NbP (space group No. 109), (1 1 0)-oriented surface, 5.9 Å film / GGA-PBEsol / mean distance to the nearest neighbour 2.451 Å / distance between the film's outermost nuclei 4.767 Å / shortest distance between two atoms 2.363 Å
alpha-LiAlO2, (11-20)-oriented surface, 8.4 Å film / GGA-PBEsol / mean distance to the nearest neighbour 1.879 Å / distance between the film's outermost nuclei 7.039 Å / shortest distance between two atoms 1.767 Å
TaNb3N4 (space group Imm2), (100) surface, 7.4 Å film / GGA-PBEsol / mean distance to the nearest neighbour 2.091 Å / distance between the film's outermost nuclei 5.874 Å / shortest distance between two atoms 1.993 Å
HfVSi4 (space group No. 38), (0 1 0)-oriented surface, 7.1 Å film / GGA-PBE / mean distance to the nearest neighbour 2.481 Å / distance between the film's outermost nuclei 6.040 Å / shortest distance between two atoms 2.364 Å